First-principles data

Q: What does PBEsol ΔSCF on r2SCAN+rVV10 geometries give for a surface Zn atom (bonded to 2 F and O, and to S of the adsorbate; 0.2 Å below the adsorbate-free surface's top heavy atom) beside intact adsorbed EtSH on wurtzite ZnO(10-10) fluorinated to 11.9 F/nm² (adsorbate coverage of 0.75 per nm²) (remark: its lab check passed, but had no case like this; the surface is metastable, as it has a lower form; a bond of the surface opens)?
A: The core-level Zn 2p3/2 binding-energy shift (relative to the substrate's own line) is 0.83 eV.